First-principles data

Formula  System  Functional  Remark  Result
amorphous In2O3  In atom (bonded to 5 O; 3.10 Å from the defect) at interstitial H (charge -1; as a hydroxyl; nearest metals In at 2.6 Å, In at 2.7 Å, In at 2.8 Å, In at 2.8 Å and In at 3.1 Å)  HSE06 on r2SCAN geometries  such values missed their lab check, which had only other elements; a learned potential made the glass; it may ionize in a larger cell; metals trap two of the electrons, and in HSE06 such forms are almost never as stable as charge +1; includes a lasting rearrangement of the glass  C_Q(¹¹⁵In) -86 MHz
amorphous oxide with a metal composition of In:Ga:Zn = 3:1:2  In atom (bonded to 6 O at 2.04 to 2.29 Å), defect-free, quenched sample 7  HSE06 on r2SCAN geometries  such values missed their lab check, which had only other elements; a learned potential made the glass  C_Q(¹¹⁵In) -278 MHz
low-density amorphous InGaZnO4 (5.24 g/cm³)  In atom (bonded to 5 O; 3.98 Å from the defect) at an O vacancy holding one H (charge -1; as H on metal; the missing O was bonded to 2 Ga and 1 Zn; nearest metals Zn at 1.5 Å, Ga at 1.7 Å, Ga at 2.1 Å, In at 3.3 Å and In at 3.8 Å)  r2SCAN meta-GGA  such values missed their lab check, which had only other elements; a learned potential made the glass; metals trap two of the electrons, and in HSE06 such forms are almost never as stable as charge +1  C_Q(¹¹⁵In) -251 MHz; EFG asymmetry parameter η 0.65
amorphous oxide with a metal composition of In:Ga:Zn = 2:1:1  In atom (bonded to 5 O; 2.57 Å from the defect) at an O vacancy holding one H (charge +1; as H on metal; the missing O was bonded to 2 In and 2 Zn; nearest metals Zn at 1.8 Å, Zn at 2.0 Å, In at 2.3 Å, In at 2.6 Å and Ga at 3.4 Å)  LAK on r2SCAN geometries  such values missed their lab check, which had only other elements; a learned potential made the glass  C_Q(¹¹⁵In) -185 MHz
amorphous In-Ga-Zn oxide (In:Ga:Zn = 4:2:3)  In atom (with a share of the trapped electrons; neighbours O at 2.08, 2.13 and 2.17 Å; nearest metal In at 2.84 Å; 1.72 Å from the defect) at an O vacancy (charge 0; the missing O was bonded to 2 In and 2 Zn; nearest metals In at 1.7 Å, In at 2.2 Å, Zn at 2.2 Å, Zn at 2.6 Å and In at 3.4 Å)  HSE06 on r2SCAN geometries  such values missed their lab check, which had only other elements; a learned potential made the glass  C_Q(¹¹⁵In) -223 MHz; EFG asymmetry parameter η 0.53
non-crystalline In-Zn oxide of metal composition In:Zn = 5:1  In atom (bonded to 6 O at 2.04 to 2.50 Å), defect-free, quenched sample 1  r2SCAN with semicore states  such values missed their lab check, which had only other elements; a learned potential made the glass  C_Q(¹¹⁵In) -331 MHz
amorphous oxide with a metal composition of In:Ga:Zn = 4:1:1  In atom (bonded to 5 O at 2.02 to 2.25 Å), defect-free, quenched sample 2  LAK on r2SCAN geometries  such values missed their lab check, which had only other elements; a learned potential made the glass  C_Q(¹¹⁵In) -198 MHz
amorphous In-Ga-Zn oxide (In:Ga:Zn = 1:3:2)  In atom (bonded to 5 O; 3.91 Å from the defect) at an O vacancy (charge 0; the missing O was bonded to 2 In, 1 Ga and 1 Zn; nearest metals In at 1.4 Å, Ga at 1.6 Å, In at 2.5 Å, Zn at 2.6 Å and Ga at 3.7 Å)  r2SCAN meta-GGA  such values missed their lab check, which had only other elements; a learned potential made the glass; the sign means little, as η is near 1  C_Q(¹¹⁵In) 263 MHz; EFG asymmetry parameter η 0.96
non-crystalline In-Ga oxide of metal composition In:Ga = 3:1  In atom (bonded to 6 O; to 5 O without the defect; 2.67 Å from the defect) at interstitial H (charge +1; as a hydroxyl; nearest metals In at 2.6 Å, In at 2.7 Å, In at 2.8 Å, In at 2.9 Å and In at 3.0 Å)  HSE06 on r2SCAN geometries  such values missed their lab check, which had only other elements; a learned potential made the glass; includes a lasting rearrangement of the glass  C_Q(¹¹⁵In) -195 MHz